crystal  symmetry  system  functional  remark  result
ZnSr2Ba  C2/m, monoclinic  -  r²SCAN  -  lattice constant a 8.157 Å; lattice constant b 8.162 Å; lattice constant c 11.38 Å
HfTi4Se8Te2  P-3m1  -  r²SCAN+D3(BJ)  -  density of states within about 0.4 eV of the Fermi level 0.366 states/eV per atom
AgGaO2  Pna21  (010) surface, 3.5 Å film  PET-MAD-S 1.6 (machine-learned potential)  -  surface energy 1.06 J/m2
TiHfN2  P-3m1, trigonal  -  PBEsol  -  density of states within about 0.4 eV of the Fermi level 0.350 states/eV per atom
SnPb2STe2  P-3m1, trigonal  (11-20) surface, film thickness 6.6 Å  r²SCAN  -  work function 4.24 eV
Co3Ir4Fe  C2/m, monoclinic  Ir-site Ru (RuIr), on 1 of 16 sublattice sites  r²SCAN  doubtful  lattice constant a 5.340 Å; lattice constant b 5.342 Å; mean distance from the doped site to its 12 nearest neighbours 2.631 Å
RhSbS  P2_13, cubic  (001) surface, film thickness 6.0 Å  HSE06  -  theoretical smallest direct gap 0.891 eV
manganese thiochromite (MnCr2S4)  P-1, triclinic  neutral Cr vacancy (VCr), supercell of 28 atoms  LDA  doubtful: the moment doesn't fit the electron count, so bands are partly filled on this k-mesh  net spin moment of the cell 2.142 μB; largest spin moment on one atom 3.220 μB
CaPtGa  P-6m2  -  r²SCAN+SOC  -  density of states within about 0.2 eV of the Fermi level 0.544 states/eV per atom; mean Fermi velocity 6.257 10⁵ m/s
Ta2Ba2O7  C2/m, monoclinic  (110) surface, film thickness 12.4 Å  HSE06  -  electron affinity 1.68 eV
KCsO8Cl2  R-3m, rhombohedral  -  HSE06  -  elastic constant C44 8.58 GPa; Poisson's ratio (Hill average) 0.353; longitudinal speed of sound in a polycrystal 2.854 km/s; transverse speed of sound in a polycrystal 1.360 km/s; elastic Debye temperature 174.1 K
Sb2Te5  C2/m, monoclinic  -  SCAN+rVV10  -  volume 35.5 Å³/atom
ZrHfSbAs  P6_3mc, hexagonal  -  PBEsol  -  density of states within about 0.4 eV of the Fermi level 0.293 states/eV per atom
InNb4C2P  P-6m2, hexagonal  -  HSE06  -  density of states within about 0.2 eV of the Fermi level 0.370 states/eV per atom
In9Al3P2Sb10  Cm, monoclinic  -  MACE-MPA-0+D3(BJ) (machine-learned potential)  -  bulk modulus 51 GPa
Y2Ba2O5  C2/m, monoclinic  -  PBEsol  -  hole mass (harmonic mean over directions) 1.314 m_e